Computed values

formula; symmetry; method; result
Nd3NS3; Pnma; r2SCAN; "mass per unit volume 5.53 g cm⁻³; energy relative to competing phases -6 meV/atom"
Ta12W4InSe7; P4mm, No. 99; r2SCAN+rVV10; "mass per unit volume 13.57 g cm⁻³; energy relative to competing phases 102 meV/atom; crystal binding energy relative to isolated atoms 6.85 eV per atom; N(E_F) 0.54 per eV per atom"